NpH3F9 in Cc by r2SCAN+rVV10 → neptunium 6d occupation number per atom 1.3, occupied Np 6d band center relative to the valence band maximum -3.78 eV, neptunium 5f occupation number per atom 3.4, occupied Np 5f band center relative to the valence band maximum -2.11 eV, hydrogen 1s occupation number per atom 0.3, occupied H 1s band center relative to the valence band maximum -6.42 eV
Cs2CoMnSe4 in C2/c by r2SCAN meta-GGA (remark: With all its spins parallel, the crystal lies 237 meV per spin above this order in r2SCAN+rVV10, which is far less than in the model. So its spins don't follow the model, and none of these values can be relied on) → mean local plus induced spin moment per Co atom 3.49 Bohr magnetons, mean local plus induced spin moment per Mn atom 3.54 Bohr magnetons
orthorhombic Rh2AuZn3 in Cmmm, no. 65 by r2SCAN meta-GGA → width of the hyperbolic region 0.00 eV, mean interband ε″ (800–2500 nm) 32
tetragonal Pd5AlSb in P4/mmm, no. 123 by r2SCAN meta-GGA → formation energy from the elements -0.52 eV/atom
rhombohedral NaBO2 (sodium metaborate) in R-3c, no. 167 by r2SCAN shifted to the HSE06 gap → threshold energy for direct absorption of 1 per micrometer 6.92 eV, computed absorption threshold measured from the band-gap energy 0.87 eV, threshold energy for direct absorption of 10 per micrometer 8.67 eV, direct-transition absorption coefficient α(589 nm) 0.00 per μm, ideal solar cell efficiency η (thickness L = 0.5 μm, direct absorption) 0.0 %
cubic W2Ru6B in Fm-3m, no. 225 by r2SCAN meta-GGA → L* 86, a* value -1, CIELAB b* (+ yellow, − blue) 4, CIELAB chroma C* 4
cubic Zr6Pt7Ga16 in Fm-3m, no. 225 by r2SCAN meta-GGA → wavelength of the dip in R(λ) 540 nm, reflectivity at the dip 48 %
Rb2SnP2 in Ibam by HSE06 hybrid DFT → computed VBM–CBM gap 2.08 eV